Computed values

formula & symmetry & case & theory & remark & result \\
\hline
VRu$_{2}$Mg & #225 & at a pressure of 10 GPa & DFT (LDA) & - & calculated band gap 0.0 eV \\
perovskite KZnF$_{3}$ & - & +1.5% (001) biaxial strain & DD-RSH-CAM & - & calculated smallest direct gap 11.80 eV \\
In$_{2}$Ga$_{2}$P$_{2}$SbAs & #3 & - & DFT-HSE06 & - & formation energy -0.3 eV/atom \\
In$_{4}$SbN$_{3}$ & #215 & - & DFT-HSE06 & - & density of states within about 0.4 eV of the Fermi level 0.260 states/eV per atom \\
ZrTaSnSe6 & P3m1 & - & LAK & - & calculated band gap 0.0 eV \\
GeHf$_{2}$SiSb$_{2}$ & #115 & - & mBEEF & - & volume 20 Å³/atom \\
magnesiocoulsonite (MgV$_{2}$O$_{4}$) & - & +0.8% [001] uniaxial strain & DFT-PBEsol & not the ground state & magnetic moment 0.5 μB/atom \\
Hf$_{3}$ZrO$_{8}$ & #1 & - & BEEF-vdW & - & electron effective mass 1.61 m_e \\